Simulation summary

Task: estimate the DFT-r2SCAN result for RaThN2 [P63/mmc].
Answer: thorium 6d occupation number per atom 1.8, VBM-referenced center of mass of the occupied Th 6d partial DOS -1.98 eV, thorium 5f occupation number per atom 0.6, VBM-referenced center of mass of the occupied Th 5f partial DOS -1.17 eV, nitrogen 2p occupation number per atom 4.2 and VBM-referenced center of mass of the occupied N 2p partial DOS -1.42 eV